Calculated properties

| crystal | system | functional | remark | result |
|---|---|---|---|---|
| the gas-phase reaction InCl2(NMe2) → InCl2 + NMe2 | - | ωB97M-V//PBE0-D3(BJ) in PySCF | not checked against measurements | BDE at 298 K 229.5 kJ mol⁻¹ |
| the gas-phase reaction Zr(NHMe)(OMe)3 → Zr(OMe)3 + NHMe | - | ωB97M(2)//PBE0-D3(BJ) | not checked against measurements | BDE at 298 K 374.5 kJ mol⁻¹ |
| the gas-phase reaction WCl3(NMe2)3 → WCl3(NMe2)2 + NMe2 | - | PBE0-D3(BJ) | not checked against measurements | BDE at 298 K 186.9 kJ mol⁻¹; entropy of reaction at 298 K and 1 bar 208 J/(mol K) |
| gas-phase reaction WO2Cl2 → WOCl2 + O | - | ωB97M(2)//PBE0-D3(BJ) | not checked against measurements; a ground state's spin is unsure | BDE at 298 K 692.3 kJ mol⁻¹ |
| gas-phase reaction LaCp3(PMe3) → LaCp3 + PMe3 | - | ωB97M-V//PBE0-D3(BJ) | not checked against measurements | BDE at 298 K 88.1 kJ mol⁻¹; Gibbs free energy of reaction at 298 K and 1 bar 38 kJ mol⁻¹; Gibbs free energy of reaction at 500 K and 1 bar 1 kJ mol⁻¹; Gibbs free energy of reaction at 700 K and 1 bar -35 kJ mol⁻¹ |
| gas-phase reaction PMe2(SiH3) → PMe2 + SiH3 | - | ωB97M-V//PBE0-D3(BJ) | - | BDE at 298 K 290.0 kJ mol⁻¹; Gibbs free energy of reaction at 298 K and 1 bar 242 kJ mol⁻¹; Gibbs free energy of reaction at 500 K and 1 bar 209 kJ mol⁻¹; Gibbs free energy of reaction at 700 K and 1 bar 178 kJ mol⁻¹ |
| gas-phase reaction SiMe3(OAc) → SiMe3 + OAc | - | r²SCAN-D4//PBE0-D3(BJ) | not checked against measurements | BDE at 298 K 465.7 kJ mol⁻¹ |
| gas-phase reaction MoBr2 → MoBr + Br | - | ωB97M-V//PBE0-D3(BJ) | - | BDE at 298 K 311.4 kJ mol⁻¹; Gibbs free energy of reaction at 298 K and 1 bar 278 kJ mol⁻¹; Gibbs free energy of reaction at 500 K and 1 bar 255 kJ mol⁻¹; Gibbs free energy of reaction at 700 K and 1 bar 232 kJ mol⁻¹ |
| gas-phase reaction GaMe2(NHiPr) → GaMe2 + NHiPr | - | ωB97M-V//PBE0-D3(BJ) | not checked against measurements | BDE at 298 K 363.3 kJ mol⁻¹; Gibbs free energy of reaction at 298 K and 1 bar 307 kJ mol⁻¹; Gibbs free energy of reaction at 500 K and 1 bar 266 kJ mol⁻¹; Gibbs free energy of reaction at 700 K and 1 bar 226 kJ mol⁻¹ |
| gas-phase reaction CoI(CO)4 → Co(CO)4 + I | - | r²SCAN-D4//PBE0-D3(BJ) | - | BDE at 298 K 158.5 kJ mol⁻¹ |
| the gas-phase reaction GaCl2(hfac) → GaCl2 + hfac | hfac: hexafluoroacetylacetonato | r²SCAN-D4//PBE0-D3(BJ) | not checked against measurements | BDE at 298 K 418.9 kJ mol⁻¹ |
| gas-phase reaction BiCl2(NiPr2) → BiCl2 + NiPr2 | - | PBE0-D3(BJ) | not checked against measurements | BDE at 298 K 175.5 kJ mol⁻¹; entropy of reaction at 298 K and 1 bar 191 J/(mol K) |
| gas-phase reaction SbMe2(SiH3) → SbMe2 + SiH3 | - | ωB97M-V//PBE0-D3(BJ) | - | BDE at 298 K 242.7 kJ mol⁻¹; Gibbs free energy of reaction at 298 K and 1 bar 197 kJ mol⁻¹; Gibbs free energy of reaction at 500 K and 1 bar 165 kJ mol⁻¹; Gibbs free energy of reaction at 700 K and 1 bar 134 kJ mol⁻¹ |
| gas-phase reaction Ge(NMe2)3(OH) → Ge(NMe2)3 + OH | - | ωB97M-V//PBE0-D3(BJ) | not checked against measurements | BDE at 298 K 428.3 kJ mol⁻¹; Gibbs free energy of reaction at 298 K and 1 bar 383 kJ mol⁻¹; Gibbs free energy of reaction at 500 K and 1 bar 352 kJ mol⁻¹; Gibbs free energy of reaction at 700 K and 1 bar 321 kJ mol⁻¹ |
| gas-phase reaction AsCl2(OtBu) → AsCl2 + OtBu | - | CCSD(T)//PBE0-D3(BJ) | not checked against measurements | BDE at 298 K 307.9 kJ mol⁻¹ |
| the gas-phase reaction GeMe3(OCH2CF3) → GeMe3 + OCH2CF3 | - | PBE0-D3(BJ) | not checked against measurements | BDE at 298 K 385.7 kJ mol⁻¹; entropy of reaction at 298 K and 1 bar 189 J/(mol K) |
| gas-phase reaction Fe(dmbd)(CO)3 → Fe(CO)3 + dmbd | dmbd: 2,3-dimethylbutadiene | PBE0-D3(BJ) | not checked against measurements | BDE at 298 K 233.7 kJ mol⁻¹; entropy of reaction at 298 K and 1 bar 222 J/(mol K) |
| gas-phase reaction BBr3(NMe3) → BBr3 + NMe3 | - | r²SCAN-D4//PBE0-D3(BJ) | this method missed its lab check | BDE at 298 K 124.5 kJ mol⁻¹ |
| the gas-phase reaction NbO(OH)3 → NbO(OH)2 + OH | - | ωB97M-V//PBE0-D3(BJ) | not checked against measurements | BDE at 298 K 495.6 kJ mol⁻¹; Gibbs free energy of reaction at 298 K and 1 bar 445 kJ mol⁻¹; Gibbs free energy of reaction at 500 K and 1 bar 411 kJ mol⁻¹; Gibbs free energy of reaction at 700 K and 1 bar 378 kJ mol⁻¹ |
| gas-phase reaction Hf(OEt)4 → Hf(OEt)3 + OEt | - | ωB97M(2)//PBE0-D3(BJ) | not checked against measurements | BDE at 298 K 487.3 kJ mol⁻¹ |
| the gas-phase reaction SbMe2(OSiMe3) → SbMe2 + OSiMe3 | - | ωB97M(2)//PBE0-D3(BJ) | not checked against measurements | BDE at 298 K 371.5 kJ mol⁻¹ |
| the gas-phase reaction Te(NH2)2 → Te(NH2) + NH2 | - | ωB97M(2)//PBE0-D3(BJ) | not checked against measurements | BDE at 298 K 237.5 kJ mol⁻¹ |
| gas-phase reaction TiCl3(OSiH3) → TiCl3 + OSiH3 | - | ωB97M(2)//PBE0-D3(BJ) | not checked against measurements | BDE at 298 K 464.9 kJ mol⁻¹ |
| gas-phase reaction GeMe3(SiMe3) → GeMe3 + SiMe3 | - | ωB97M-V//PBE0-D3(BJ) | - | BDE at 298 K 315.8 kJ mol⁻¹; Gibbs free energy of reaction at 298 K and 1 bar 262 kJ mol⁻¹; Gibbs free energy of reaction at 500 K and 1 bar 223 kJ mol⁻¹; Gibbs free energy of reaction at 700 K and 1 bar 186 kJ mol⁻¹ |
| gas-phase reaction Ru(Me-amd)2(CO)2 → Ru(Me-amd)2(CO) + CO | Me-amd: N,N'-dimethylacetamidinato | PBE0-D3(BJ) | this method missed its lab check | BDE at 298 K 186.5 kJ mol⁻¹; entropy of reaction at 298 K and 1 bar 165 J/(mol K) |
| gas-phase reaction Ir(thd)(cod) → Ir(thd) + cod | cod: 1,5-cyclooctadiene, thd: 2,2,6,6-tetramethyl-3,5-heptanedionato | ωB97M(2)//PBE0-D3(BJ) | not checked against measurements | BDE at 298 K 516.5 kJ mol⁻¹ |
| gas-phase reaction GaH2Cl → GaHCl + H | - | ωB97M-V//PBE0-D3(BJ) | not checked against measurements | BDE at 298 K 327.3 kJ mol⁻¹; Gibbs free energy of reaction at 298 K and 1 bar 291 kJ mol⁻¹; Gibbs free energy of reaction at 500 K and 1 bar 266 kJ mol⁻¹; Gibbs free energy of reaction at 700 K and 1 bar 241 kJ mol⁻¹ |
| the gas-phase reaction HfCl3(NHtBu) → HfCl3 + NHtBu | - | CCSD(T)//PBE0-D3(BJ) | not checked against measurements | BDE at 298 K 438.8 kJ mol⁻¹ |
| gas-phase reaction ScCp2F → ScCp2 + F | - | ωB97M(2)//PBE0-D3(BJ) | not checked against measurements | BDE at 298 K 627.6 kJ mol⁻¹ |
| gas-phase reaction GaCl2(NEtMe) → GaCl(NEtMe) + Cl | - | ωB97M(2)//PBE0-D3(BJ) | not checked against measurements | BDE at 298 K 424.1 kJ mol⁻¹ |
| gas-phase reaction SiMe3(OMe) → SiMe2(OMe) + Me | - | ωB97M-V//PBE0-D3(BJ) | - | BDE at 298 K 399.0 kJ mol⁻¹; Gibbs free energy of reaction at 298 K and 1 bar 348 kJ mol⁻¹; Gibbs free energy of reaction at 500 K and 1 bar 313 kJ mol⁻¹; Gibbs free energy of reaction at 700 K and 1 bar 279 kJ mol⁻¹ |
| gas-phase reaction W(NtBu)2Et2 → W(NtBu)2Et + Et | - | PBE0-D3(BJ) | - | BDE at 298 K 307.8 kJ mol⁻¹; entropy of reaction at 298 K and 1 bar 201 J/(mol K) |